Computed values

## HfZrNiP [P21/m]
PET-OMat-S (machine-learned potential) results
remark: without LO-TO splitting
top zone-centre optical mode: 348 cm^-1

## In2GaSb3 [Imm2]
PBEsol results
remark: without LO-TO splitting
top zone-centre optical mode: 208 cm^-1

## monoclinic Fe5CoNi4 [P2/m]
MEAM (force field) results
remark: without LO-TO splitting
top zone-centre optical mode: 293 cm^-1

## rhombohedral SnGeSeTe [R3m]
SevenNet-l3i5 (machine-learned potential) results
remark: without LO-TO splitting
top zone-centre optical mode: 163 cm^-1

## trigonal Sn3Ge2Si [P3m1]
PBEsol results
remark: without LO-TO splitting
top zone-centre optical mode: 322 cm^-1

## TiTaNbC3 [P3m1]
LDA results
remark: without LO-TO splitting
top zone-centre optical mode: 674 cm^-1

## Ga2Al3PSb4 [R3m]
PBEsol results
remark: without LO-TO splitting
top zone-centre optical mode: 412 cm^-1

## monoclinic Ti2W3 [C2/m]
EAM (force field) results
remark: without LO-TO splitting
top zone-centre optical mode: 294 cm^-1

## monoclinic Li2LuBiS4 [C2/m]
PET-MAD-S 1.6 (machine-learned potential) results
remark: without LO-TO splitting
top zone-centre optical mode: 275 cm^-1

## orthorhombic InGaAlAs3 [Imm2]
r²SCAN+D3(BJ) results
remark: without LO-TO splitting
top zone-centre optical mode: 370 cm^-1

## tetragonal RuFe2Ni [P4/mmm]
PET-OMat-S (machine-learned potential) results
remark: without LO-TO splitting
top zone-centre optical mode: 250 cm^-1

## monoclinic Ga2Al3P2As3 [Cm]
PBEsol results
remark: without LO-TO splitting
top zone-centre optical mode: 421 cm^-1

## Pt2GeSi [Pmn21]
PET-OMAD-S (machine-learned potential) results
remark: without LO-TO splitting
top zone-centre optical mode: 392 cm^-1

## orthorhombic CrGeTe2 [Pnnm]
PET-OMat-S (machine-learned potential) results
remark: without LO-TO splitting
top zone-centre optical mode: 181 cm^-1

## In2TeSe [P3m1]
PET-MAD-S 1.6+D3(BJ) (machine-learned potential) results
remark: without LO-TO splitting
top zone-centre optical mode: 219 cm^-1

## monoclinic In5GaSe6 [Cm]
PET-OMAD-S+D3(BJ) (machine-learned potential) results
remark: without LO-TO splitting
top zone-centre optical mode: 258 cm^-1

## TiSiC2 [P63mc]
PBE results
remark: without LO-TO splitting
top zone-centre optical mode: 784 cm^-1

## rhombohedral CoNiGe2Si2 [R-3m]
PET-OMat-S (machine-learned potential) results
remark: without LO-TO splitting
top zone-centre optical mode: 308 cm^-1

## tetragonal WGeSi [I4mm]
PET-OMAD-S (machine-learned potential) results
remark: without LO-TO splitting
top zone-centre optical mode: 355 cm^-1

## monoclinic Ni3Ga2Sn2 [C2/m]
PET-OMat-S (machine-learned potential) results
remark: without LO-TO splitting
top zone-centre optical mode: 264 cm^-1

## rhombohedral SnZnTe2 [R3m]
PBE+D3(BJ) results
remark: without LO-TO splitting
top zone-centre optical mode: 198 cm^-1

## Fe3Co2Ni [Cmmm]
PET-OMat-S (machine-learned potential) results
remark: without LO-TO splitting
top zone-centre optical mode: 273 cm^-1

## monoclinic AgBi2S3Br [P2_1/m]
PBEsol results
remark: without LO-TO splitting
top zone-centre optical mode: 289 cm^-1

## orthorhombic TaMoC2 [Imm2]
PBEsol results
remark: without LO-TO splitting
top zone-centre optical mode: 637 cm^-1

## monoclinic V2TaMoC4 [C2/m]
PET-OMAD-S (machine-learned potential) results
remark: without LO-TO splitting
top zone-centre optical mode: 722 cm^-1

## orthorhombic Al3PAs2 [Imm2]
PBE results
remark: without LO-TO splitting
top zone-centre optical mode: 408 cm^-1

## Co2SbAsS2 [P21]
PET-OMat-S (machine-learned potential) results
remark: without LO-TO splitting
top zone-centre optical mode: 365 cm^-1

## hexagonal Au2AgSn [P-6m2]
PET-OMat-S (machine-learned potential) results
remark: without LO-TO splitting
top zone-centre optical mode: 154 cm^-1

## orthorhombic Ta2CuAl [Pmmm]
PBE results
remark: without LO-TO splitting
top zone-centre optical mode: 341 cm^-1

## In2SeS [P-3m1]
LDA results
remark: without LO-TO splitting
top zone-centre optical mode: 284 cm^-1

## rhombohedral GeBiSbTe4 [R3m]
LDA results
remark: without LO-TO splitting
top zone-centre optical mode: 174 cm^-1

## hexagonal SnSiC2 [P6_3mc]
PBE results
remark: without LO-TO splitting
top zone-centre optical mode: 868 cm^-1